{"compound": "CoNi3Ge2 (cobalt nickel germanide)", "space_group": "P-1", "method": "r²SCAN", "n(Co 3d) per atom summed over filled states": 7.9, "centre of gravity of the occupied Co 3d states with respect to the Fermi energy [eV]": -2.27, "n(Ni 3d) per atom summed over filled states": 8.9, "centre of gravity of the occupied Ni 3d states with respect to the Fermi energy [eV]": -2.00, "n(Ge 4s) per atom summed over filled states": 1.5, "centre of gravity of the occupied Ge 4s states with respect to the Fermi energy [eV]": -9.58}